First-principles data

## wurtzite SiGe (space group P63mc), (11-20) surface, 5.9 Å film, hydrogen-capped
DFT (r2SCAN) results
E_surf with the bulk solid and H2 molecules as reference states: 0.237 J/m^2

## 4H-SiC (10-10), 10.7 Å slab, dangling bonds saturated with H
DFT (PBEsol) results
E_surf with the bulk solid and H2 molecules as reference states: -0.018 J/m^2

## BC8 Ge (110), 9.8 Å slab, dangling bonds saturated with H
DFT (r2SCAN) results
E_surf with the bulk solid and H2 molecules as reference states: 0.338 J/m^2

## SnGe (110) (space group F-43m, no. 216), 6.6 Å slab, dangling bonds saturated with H
SevenNet-0 (machine-learned potential) results
E_surf with the bulk solid and H2 molecules as reference states: 0.209 J/m^2

## Sn2SiGe3 (010) (space group Cm, no. 8), 6.3 Å slab, dangling bonds saturated with H
PBE+D3(BJ) results
remark: doubtful: it includes the strain energy of another functional's geometry
E_surf with the bulk solid and H2 molecules as reference states: 0.503 J/m^2

## lonsdaleite Si (10-10), 6.7 Å slab, dangling bonds saturated with H
DFT (PBE) results
E_surf with the bulk solid and H2 molecules as reference states: 0.138 J/m^2

## hexagonal diamond Sn (0001) (space group P6_3/mmc, no. 194), 18.9 Å slab, dangling bonds saturated with H
DFT (PBEsol) results
E_surf with the bulk solid and H2 molecules as reference states: 0.386 J/m^2

## SiSn (110) (space group F-43m, no. 216), 6.4 Å slab, dangling bonds saturated with H
DFT (PBE) results
remark: doubtful: it includes the strain energy of another functional's geometry
E_surf with the bulk solid and H2 molecules as reference states: 0.287 J/m^2

## C (111) (space group Fd-3m, no. 227), 16.5 Å slab, dangling bonds saturated with H
MACE-MPA-0+D3(BJ) (machine-learned potential) results
E_surf with the bulk solid and H2 molecules as reference states: -1.577 J/m^2

## Sn2GeSi (11-20) (space group R3m, no. 160), 6.4 Å slab, dangling bonds saturated with H
RPBE results
E_surf with the bulk solid and H2 molecules as reference states: 0.227 J/m^2

## SnSiGe2 (11-20) (space group P3m1, no. 156), 4.1 Å slab, dangling bonds saturated with H
DFT (LDA) results
E_surf with the bulk solid and H2 molecules as reference states: 0.246 J/m^2